With ωB97X-D3(BJ), we obtain for gaseous GaMe2(NMe3) (name: dimethyl(trimethylamine)gallium) a Ga(center)–C(ligand) distance of 2.007 angstrom, an interatomic distance d(Ga-N) of 2.200 angstrom, a C-Ga-C bond angle of 116 degrees and a C–Ga–N angle of 100 degrees.
Calculations on gaseous GaMe2(AsH3)⁺ (singlet, cation of: (arsine)dimethylgallium) with ωB97X-D3(BJ) yield a Ga(center)–C(ligand) distance of 1.929 angstrom, an interatomic distance d(Ga-As) of 2.588 angstrom, a narrowest As–Ga–C angle of 105 degrees, a ∠(As–Ga–C)_max of 106 degrees and a C-Ga-C bond angle of 148 degrees.
With ωB97X-D3(BJ), we obtain for gaseous Ga(iPr)2⁻ (singlet, anion of: diisopropylgallium) a Ga(center)–C(ligand) distance of 2.111 angstrom and a C-Ga-C bond angle of 98 degrees.